Simulation summary

NiAu<sub>2</sub>(CN)<sub>8</sub>·8H<sub>2</sub>O (P-1, no. 2) / r2SCAN+rVV10 / mean Bader basin volume V<sub>Bader</sub> of Ni: 8.6 Å^3 / mean Bader basin volume V<sub>Bader</sub> of Au: 19.9 Å^3 / mean Bader basin volume V<sub>Bader</sub> of C: 11.6 Å^3 / mean Bader basin volume V<sub>Bader</sub> of O: 18.2 Å^3 / mean Bader basin volume V<sub>Bader</sub> of N: 21.5 Å^3 / mean Bader basin volume V<sub>Bader</sub> of H: 1.8 Å^3
HgHF<sub>3</sub> (P2<sub>1</sub>/c, no. 14) / r2SCAN / energy separation ΔE to the next valence band: 0.03 eV
Tm4(Te4O10)(SO4)4 (P-1) / r2SCAN / C<sub>11</sub>: 69.5 GPa / C<sub>12</sub>: 36.7 GPa / C<sub>13</sub>: -10.4 GPa / C<sub>22</sub>: 74.9 GPa / C<sub>23</sub>: 2.2 GPa / C<sub>33</sub>: 90.7 GPa
CuC<sub>32</sub>N<sub>8</sub>Cl<sub>16</sub> (C2/m, no. 12) / r2SCAN+rVV10 / valence band effective density of states N<sub>v</sub> at 300 K: 1.7e+20 cm^-3 / energy offset ΔE to the next same-spin valence band: 0.57 eV / E<sub>VBM</sub> − E<sub>VBM</sub>(opposite spin): 0.01 eV